Compound	Space group	System	Method	Remark	Substitutional energy [eV]
MoSi2-type Hf2Cu	I4/mmm	Zr substituting for Hf, 1 in 18	DFT (r2SCAN)	doubtful: it includes the strain energy of another functional's geometry	0.0
InGa2P2As	P3m1	S substituting for P (next to 4 Ga), 1 in 8	LAK	doubtful: it includes the strain energy of another functional's geometry	0.5
ordered Hf<sub>0.5</sub>Zr<sub>0.5</sub>O<sub>2</sub>	P-4m2	yttrium substituting for zirconium (YZr), site fraction 1/4	DFT (PBE)	doubtful: it includes the strain energy of another functional's geometry	2.1
SnGeSTe	R3m	aluminum substituting for tin (AlSn), site fraction 1/7	DFT (PBE)	-	0.1
ordered Al<sub>0.75</sub>In<sub>0.25</sub>	I4/mmm	tin substituting for aluminum (SnAl) (site 2 of 2), site fraction 1/24	PET-MAD-S 1.6 (machine-learned potential)	-	0.5
Co<sub>3</sub>Ni<sub>2</sub>Si<sub>10</sub>	P-1	copper substituting for nickel (CuNi), site fraction 1/4	DFT (r2SCAN)	-	1.6
4H-silicon carbide	P6<sub>3</sub>mc	boron substituting for carbon (BC) (site 2 of 2), biaxial ε<sub>∥</sub> = -1% on (0001), doping level 1/16	PW91	doubtful: it includes the strain energy of another functional's geometry	2.1
Ca<sub>2</sub>Si<sub>3</sub>C	R32	phosphorus substituting for carbon (PC), site fraction 1/4	DFT (PBEsol)	doubtful: it includes the strain energy of another functional's geometry	-1.9
ordered Si<sub>2.5</sub>Ge<sub>0.5</sub>N<sub>4</sub>	Pm	oxygen substituting for nitrogen (ON) (site 1 of 8), site fraction 1/16	PBE+D3	doubtful: it includes the strain energy of another functional's geometry	0.2
double perovskite barium magnesium tungstate	Fm-3m	niobium substituting for tungsten (NbW), site fraction 1/4	PW91	doubtful: it includes the strain energy of another functional's geometry	0.5
zinc-blende aluminum phosphide	-	arsenic substituting for phosphorus (AsP), site fraction 1/27	PBE+D3(BJ)	doubtful: it includes the strain energy of another functional's geometry	0.4
YSc<sub>2</sub>N<sub>3</sub>	I4/mmm	oxygen substituting for nitrogen (ON) (next to 5 Sc and 1 Y), site fraction 1/15	DFT (r2SCAN)	-	-3.0